Calculated properties

When ordered AlSe0.5S0.5 [P-6m2, hexagonal] (P-6m2 configuration, 0% heteroatomic pairs) is calculated with rSCAN (remark: doubtful: it includes the strain energy of another functional's geometry), the energy relative to the P-6m2 order with 33% unlike pairs is -0.014 meV/atom.
When ordered GaSe0.5S0.5 [P3m1, trigonal] (P3m1 configuration, 0% heteroatomic pairs) is calculated with DFT (LDA) (remark: doubtful: it includes the strain energy of another functional's geometry), the energy relative to the P-6m2 order with 33% unlike pairs is 0.169 meV/atom.
When In2SeS [P3m1] (P3m1 order with 33% unlike pairs) is calculated with PBE+D3(BJ), the energy relative to the P-6m2 order with 33% unlike pairs is -0.114 meV/atom.